First-principles data

CsBiSe2 (R-3m), Sn substituting for Bi, 1 in 7 / HSE06 / lattice constant a: 4.323 Å / lattice constant c: 25.11 Å / mean distance from the doped site to its 6 nearest neighbours: 2.900 Å / change in volume per atom: -0.680 %
LaPd6Te2 (I4mm), (100) surface, 6.2 Å film / BEEF-vdW / density of states within about 0.2 eV of the Fermi level: 0.565 states/eV per atom
hexagonal BaPd₃Ga₂ (P6/mmm), neutral barium vacancy (VBa), 36 atoms per supercell, pure elements as reference / PBEsol / formation energy: 2.3 eV
CaPtAl, (100)-oriented film, roughly 7 Å in thickness, outermost Al sites occupied by Ga / LDA / density of states within about 0.2 eV of the Fermi level: 0.435 states/eV per atom
rhombohedral neptunyl difluoride (R3̄m), isolated sheet, 3 monolayers / HSE06+D3(BJ) / hole mass (harmonic mean over directions): 5.274 m_e / largest spin moment on one atom: 0.816 μB
hexagonal LaNi₂In (P6₃/mmc), yttrium substitutional on lanthanum (YLa), 1 out of 8 / optB88-vdW (remark: doubtful: it includes the strain energy of another functional's geometry) / substitution energy: -0.1 eV
triclinic ordered LiAl₀.₅Ga₀.₅Se₀.₅Te₁.₅ (P1) / MACE-MPA-0+D3(BJ) (machine-learned potential) / transverse speed of sound in a polycrystal: 1.784 km/s / elastic Debye temperature: 198.2 K
Y3GaSe2 (Immm), (010) surface, 11.5 Å film / HSE06 / calculated band gap: 0.0 eV